Calculated properties

RPBE gives an isolated Ru adatom on Cu(100) with 25% Mo in the top layer (remark: the same calculation in r2SCAN+rVV10 missed its lab check on metal adatoms; the added element's arrangement is assumed) an adsorption energy from the free atom (negative if bound) of -5.013 eV.
HSE06+D3(BJ)//r²SCAN+rVV10 predicts that a single W atom adsorbed on monolayer 1T-HfS2 (remark: the same calculation in r2SCAN+rVV10 missed its lab check on metal adatoms) has an adsorption energy from the free atom (negative if bound) of -4.482 eV.
RPBE gives a single Si atom adsorbed on the bare (001) surface of W2N in the tetragonal β-Mo2N structure (remark: not checked against measurements; the surface is metastable, as it has a lower form) an adsorption energy from the free atom (negative if bound) of -5.332 eV.
RPBE predicts that one Cu adatom on surface-alloyed Mo(110) (top-layer atomic ratio Cu:Mo = 1:3) (remark: the same calculation in r2SCAN+rVV10 missed its lab check on metal adatoms; the added element's arrangement is assumed) has an adsorption energy from the free atom (negative if bound) of -2.921 eV.
r²SCAN+rVV10 gives an isolated Mo adatom on W(110) with 25% Si in the top layer (remark: this method missed its lab check on metal adatoms; the added element's arrangement is assumed) an adsorption energy from the free atom (negative if bound) of -4.839 eV.
r²SCAN+rVV10 predicts that a H adatom on Pt(111) (remark: not checked against measurements; the program warned about an electronic state) has an adsorption energy from the free atom (negative if bound) of -2.919 eV.
RPBE gives a single Mo adatom on Ru(0001) with Sn in a quarter of its top layer (remark: the same calculation in r2SCAN+rVV10 missed its lab check on metal adatoms; the added element's arrangement is assumed) an adsorption energy from the free atom (negative if bound) of -4.322 eV.
PBEsol gives an isolated Mo adatom on Ta(110) with 25% Sn in the top layer (remark: the same calculation in r2SCAN+rVV10 missed its lab check on metal adatoms; the added element's arrangement is assumed) an adsorption energy from the free atom (negative if bound) of -5.193 eV.
r²SCAN+rVV10 predicts that a single Mo adatom on Rh(111) with a quarter monolayer of O (remark: this method missed its lab check on metal adatoms; the adatom is metastable, as it's lower once it enters or rearranges the surface; the slab's magnetism may be an artefact; the added element's arrangement is assumed) has an adsorption energy from the free atom (negative if bound) of -5.406 eV.
r²SCAN+rVV10 gives a single Cu adatom on bare rutile TiO2(110) (remark: this method missed its lab check on metal adatoms; may depend on the cell and k-mesh; depends on the slab's thickness) an adsorption energy from the free atom (negative if bound) of -2.102 eV.
RPBE gives a lone tantalum adatom on otherwise adsorbate-free β-Mo2N(001) (remark: the same calculation in r2SCAN+rVV10 missed its lab check on metal adatoms; the adatom is metastable, as it's lower once it enters or rearranges the surface) an adsorption energy from the free atom (negative if bound) of -5.393 eV.
r²SCAN+rVV10 gives an isolated ruthenium adatom on the (0001) surface of cobalt subjected to 1.5% tensile biaxial strain (remark: this method missed its lab check on metal adatoms) an adsorption energy from the free atom (negative if bound) of -4.945 eV.
HSE06+D3(BJ)//r²SCAN+rVV10 gives a single Al adatom on monolayer MoS2 (remark: the same calculation in r2SCAN+rVV10 missed its lab check on metal adatoms; the program warned about an electronic state) an adsorption energy from the free atom (negative if bound) of -1.715 eV.
PBEsol predicts that a W adatom on Ag(111) (remark: the same calculation in r2SCAN+rVV10 missed its lab check on metal adatoms) has an adsorption energy from the free atom (negative if bound) of -2.745 eV.
RPBE gives a single O adatom on Ir(111) (remark: not checked against measurements) an adsorption energy from the free atom (negative if bound) of -4.295 eV.
rev-vdW-DF2 predicts that a single Ru adatom on Cl-terminated Si(111) (one Cl per surface Si atom) (remark: the same calculation in r2SCAN+rVV10 missed its lab check on metal adatoms; the adatom is metastable, as it's lower once it enters or rearranges the surface; it lies within the top layers, so is no ordinary adatom) has an adsorption energy from the free atom (negative if bound) of -4.832 eV.